Ge4Te9 [Pca21]; r2SCAN+rVV10; C11 48.5 GPa; C12 10.0 GPa; C13 4.8 GPa; C22 35.7 GPa; C23 6.0 GPa; C33 15.9 GPa